Simulation summary

- InAl$_5$PAs$_5$ in Cm: HSE06@PBE calculated E$_g$ 1.86 eV
- BaPbZr2O6 in Pmm2, +2% biaxial strain in the (001) plane: LAK V/N 15.6 Å³ per atom